Task: estimate the AK13 result for BeCdZn2S4 in I-42m.
Answer: calculated minimum vertical band gap 3.887 eV